Simulation summary

| formula | symmetry | system | functional | remark | result |
|---|---|---|---|---|---|
| orthorhombic Al$_{3}$GaP$_{2}$As$_{2}$ | Amm2, #38 | -2.4% biaxial strain in the (010) plane, other dimensions held | PET-OMat-S (machine-learned potential) | - | strain energy 14.62 meV/atom; average of the two in-plane principal stresses (tension taken as positive) -4.639 GPa |
| V2Cr2Al5 | Immm | +2% biaxial strain in the (001) plane, other dimensions held | PET-OMat-S (machine-learned potential) | - | strain energy 8.142 meV/atom; average of the two in-plane principal stresses (tension taken as positive) 4.014 GPa |
| Ba3Mg6Pt3Ag2Au | Fmm2 | -3% biaxial strain in the (010) plane | DFT-PBEsol | - | strain energy 12.38 meV/atom; average of the two in-plane principal stresses (tension taken as positive) -2.834 GPa |
| trigonal Sn$_{3}$ZrSe$_{8}$ | P$\bar{3}$m1, #164 | +3.38% shear strain between [11-20] and [0001] | PET-OMat-S+D3(BJ) (machine-learned potential) | - | strain energy 0.860 meV/atom; shear stress 0.318 GPa |
| orthorhombic CaLiCl$_{3}$ | Cmc2$_{1}$, #36 | +1.12% shear strain between [001] and [010] | PET-MAD-S 1.6+D3(BJ) (machine-learned potential) | - | strain energy 0.109 meV/atom; shear stress 0.160 GPa |
| monoclinic NbTaIn$_{2}$O$_{8}$ | P2, #3 | -2.4% biaxial strain in the (010) plane | DFT-PBEsol | - | strain energy 12.65 meV/atom; average of the two in-plane principal stresses (tension taken as positive) -6.781 GPa |
| PtPd3Ni4 | I4/mmm | -1.5% biaxial strain in the (001) plane | SevenNet-l3i5 (machine-learned potential) | - | strain energy 3.361 meV/atom; average of the two in-plane principal stresses (tension taken as positive) -2.793 GPa |
| monoclinic SnBa$_{5}$S$_{6}$ | C2/m, #12 | -1.5% biaxial strain in the (100) plane | DFT-r2SCAN | - | strain energy 3.408 meV/atom; average of the two in-plane principal stresses (tension taken as positive) -1.091 GPa |
| InCuAl2O4 | P-6m2 | -0.75% uniaxial strain along [11-20] | DFT-PBEsol | - | strain energy 0.603 meV/atom; σ$_{uniaxial}$ (tensile > 0) -2.105 GPa |
| monoclinic AgLi$_{2}$AsSeS$_{3}$ | Cm, #8 | +2.4% biaxial strain in the (100) plane | DFT-r2SCAN | - | strain energy 5.107 meV/atom; average of the two in-plane principal stresses (tension taken as positive) 1.611 GPa |
| metacinnabar (HgS) | - | +2.4% uniaxial strain along [110] | DFT-r2SCAN | - | strain energy 1.864 meV/atom; σ$_{uniaxial}$ (tensile > 0) 1.004 GPa |
| orthorhombic Fe$_{3}$Mn | Pmma, #51 | +3% uniaxial strain along [100] | MEAM (force field) | - | strain energy 6.634 meV/atom; σ$_{uniaxial}$ (tensile > 0) 5.954 GPa |
| TiIr | P4/mmm | -0.8% uniaxial strain along [001] | OFR2 | doubtful | strain energy 0.973 meV/atom |
| inverse perovskite AlTi$_{3}$N | - | +3.6% uniaxial strain along [001] | DFT-r2SCAN | doubtful | strain energy -0.449 meV/atom |
| CaMn2P2 | I4/mmm | +0.5% biaxial strain in the (001) plane | DFT-PBEsol | - | strain energy 0.638 meV/atom; average of the two in-plane principal stresses (tension taken as positive) 1.279 GPa |
| As2S3 | P-1 | +1% biaxial strain in the (001) plane | MACE-MPA-0+D3(BJ) (machine-learned potential) | - | strain energy 0.724 meV/atom; average of the two in-plane principal stresses (tension taken as positive) 0.488 GPa |
| tetragonal ZrGeO$_{4}$ | P4/nbm, #125 | +1% biaxial strain in the (001) plane | DFT-PBEsol | - | strain energy 2.749 meV/atom; average of the two in-plane principal stresses (tension taken as positive) 4.231 GPa |
| α-NbO2 | I41/a | +1% biaxial strain in the (001) plane, other dimensions held | rev-vdW-DF2 | - | strain energy 3.626 meV/atom; average of the two in-plane principal stresses (tension taken as positive) 4.721 GPa |
| trigonal TeAs$_{2}$ | P$\bar{3}$m1, #164 | -0.75% uniaxial strain along [1-100] | rev-vdW-DF2 | - | strain energy 0.361 meV/atom; σ$_{uniaxial}$ (tensile > 0) -0.608 GPa |
| tetragonal Ru$_{2}$MoNb$_{3}$ | P4/mmm, #123 | -1.5% uniaxial strain along [001] | DFT-PBEsol | - | strain energy 3.414 meV/atom; σ$_{uniaxial}$ (tensile > 0) -4.473 GPa |
| C14H18Br2At2N2 | P-1 | +1.5% uniaxial strain along [100] | PET-MAD-S 1.6 (machine-learned potential) | - | strain energy 0.106 meV/atom; σ$_{uniaxial}$ (tensile > 0) 0.075 GPa |
| monoclinic TaLaBa$_{2}$O$_{6}$ | P2$_{1}$/c, #14 | +6.75% shear strain between [001] and [010] | DFT-r2SCAN | - | strain energy 9.006 meV/atom; shear stress 3.027 GPa |
| monoclinic PuGe$_{2}$ | C2/c, #15 | +1.5% uniaxial strain along [001] | MACE-MPA-0 (machine-learned potential) | - | strain energy 0.632 meV/atom; σ$_{uniaxial}$ (tensile > 0) 0.526 GPa |
| α-WCl$_{6}$ | - | +2.25% shear strain between [1-100] and [11-20] | rev-vdW-DF2 | - | strain energy 0.295 meV/atom; shear stress 0.168 GPa |
| SrAl2O4 | P21 | -0.5% biaxial strain in the (100) plane | DFT-r2SCAN | - | strain energy 0.388 meV/atom; average of the two in-plane principal stresses (tension taken as positive) -0.675 GPa |
| monoclinic Bi$_{4}$Sn$_{4}$RbCs$_{3}$ | Cm, #8 | -4.5% uniaxial strain along [001], other dimensions held | PET-OMat-S (machine-learned potential) | - | strain energy 7.475 meV/atom; σ$_{uniaxial}$ (tensile > 0) -1.274 GPa |
| hexagonal BiIn | P$\bar{6}$m2, #187 | -1% uniaxial strain along [0001] | DFT-PBEsol | doubtful | strain energy 0.485 meV/atom |
| Ga$_{2}$ZnO$_{4}$ spinel | - | +1.5% biaxial strain in the (001) plane, other dimensions held | DFT-r2SCAN | - | strain energy 5.853 meV/atom; average of the two in-plane principal stresses (tension taken as positive) 6.034 GPa |
| hexagonal SnAg$_{3}$ | P6$_{3}$/mmc, #194 | +1.6% biaxial strain in the (10-10) plane, other dimensions held | PET-OMat-S (machine-learned potential) | - | strain energy 4.642 meV/atom; average of the two in-plane principal stresses (tension taken as positive) 2.247 GPa |
| monoclinic VNb$_{2}$Ta$_{3}$As$_{3}$P$_{3}$ | C2, #5 | +3% uniaxial strain along [001] | DFT-r2SCAN | - | strain energy 13.87 meV/atom; σ$_{uniaxial}$ (tensile > 0) 8.880 GPa |
| Mo | Im-3m | -0.75% biaxial strain in the (111) plane | PET-MAD-S 1.6 (machine-learned potential) | - | strain energy 1.844 meV/atom; average of the two in-plane principal stresses (tension taken as positive) -2.506 GPa |
| triclinic BiCdAsO$_{5}$ | P$\bar{1}$, #2 | +3% biaxial strain in the (001) plane | DFT-r2SCAN | - | strain energy 7.519 meV/atom; average of the two in-plane principal stresses (tension taken as positive) 2.839 GPa |